DFT results

α-cristobalite SiO2(101) with 4.9 single silanols per nm², band of the B-O stretch of O bonded to B and Si (one mode per cell) at the reacting site after the step O-SiMe3* + BCl3 → O-BCl2* + SiMe3Cl (earlier: SiMe3(NMe2) binds at O-H and loses NMe2 as HNMe2), 1.6 nm² cell | DFT (PBEsol) (remark: not checked against measurements; the product may have lower forms; rough, from few k-points) | infrared intensity (per cell, summed over both in-plane directions): 170 km/mol